Simulation summary

[HSE06 on r2SCAN geometries] amorphous InGaZnO4 of low density (5.53 g/cm³), In atom (neighbours O at 2.10, 2.11, 2.14 and 2.15 Å; H at 1.86 Å; nearest metal Zn at 3.03 Å; 1.86 Å from the defect) at interstitial H (charge -1; as H on metal; nearest metals In at 1.9 Å, In at 2.3 Å, Ga at 3.2 Å, In at 3.2 Å and In at 3.3 Å) (remark: such values missed their lab check, which had only other elements; a learned potential made the glass; usually not the lowest form at this charge): ¹¹⁵In nuclear quadrupole coupling constant (C_Q) = -116 MHz, ηQ = 0.47